Calculated properties

GW (G0W0 from PBE) run on C6H9NO4S [P21/c], external pressure of 2 GPa finished: theoretical E_g = 5.87 eV
SevenNet-l3i5 (machine-learned potential) run on CoNi3GeSi3 [R3], -3% biaxial strain in the (0001) plane finished: volume per atom = 11.6 Å3/atom
PET-OMAD-S (machine-learned potential) run on As1 Li1 Sr1 [P63/mmc] finished: E_f = -1.04 eV atom⁻¹
DFT (PBEsol) run on Co5 Ni3 Pt2 [P3m1], external pressure of 20 GPa finished: density of states within about 0.2 eV of the Fermi energy = 0.994 states/eV per atom, spin polarisation of the electronic states near the Fermi level = -65.92 %, largest atomic spin magnetic moment = 1.754 μB
hybrid DFT (HSE06) run on Ag2 Ge1 La1 Sb1 [P4/nmm] (remark: doubtful: it includes the strain energy of another functional's geometry) finished: E_f = -0.54 eV atom⁻¹
r²SCAN+D3(BJ) run on Re1 S8 W1 Zr2 [P3m1] finished: E_f = -1.11 eV atom⁻¹
DFT (PBEsol) run on Al1 La1 O6 Sc1 Y1 [R3], ε = -1.5% along [11-20], all other strain components zero (remark: doubtful) finished: hole effective mass (harmonic mean over directions) = 1.804 mₑ
hybrid DFT (HSE06) run on Ni1 Pt2 Si3 Ti3 [Cm] finished: theoretical E_g = 1.44 eV